Calculated properties

Within DFT-r2SCAN, a Ga atom (neighbours O at 1.86, 1.86, 1.96, 2.01 and 2.02 Å; nearest metal Ga at 2.81 Å; 2.97 Å from the defect) at interstitial H (charge +1; as a hydroxyl; nearest metals Ga at 2.4 Å, Ga at 2.5 Å, In at 2.7 Å, Ga at 2.8 Å and Ga at 3.0 Å) in indium gallium oxide (amorphous, 1 In per 5 Ga) (remark: not checked against measurements; a learned potential made the glass; without the cell's charged background, about 0.2 eV higher per unit of positive charge; with the core hole its sign may differ) is found to have an initial-state contribution to the Ga 1s binding energy shift from the average over Ga atoms in the defect-free film of -0.15 eV and an initial-state Ga 1s core-level shift (CLS) from the same atom's binding energy in the pristine structure of 0.40 eV.